First-principles data

r2SCAN+rVV10 predicts that the (001) O2Ta2W3Zr2 surface (space group #139) has a surface energy σ of 2.6 J/m^2.

DFT (r2SCAN) predicts that CdGaMgPt (space group #164) has an E_form of -0.6 eV per atom.

DFT (r2SCAN) predicts that AsB5N4Zr8 (space group #164) has an E_form of -1.4 eV per atom.

DFT (r2SCAN) predicts that the (30-31) surface of Ba3Pt7Au8 (space group P-62m) has a surface energy σ of 1.1 J/m^2.

DFT (r2SCAN) gives La2O4S5ThZn4 (space group #115) a density of 5.55 g/cm^3 and an E_coh of 5.18 eV per atom.

DFT (r2SCAN) gives AgPS (space group Pnma) a shear modulus G of 19 GPa and a Young's modulus of 51 GPa.

DFT (r2SCAN) gives the (100) Ag23LiO32RuSb7 surface (space group #5) a surface energy σ of 0.8 J/m^2.

DFT (r2SCAN) predicts that Fe10Mo2Nd (space group #71) has a volume of 14 Å³ per atom.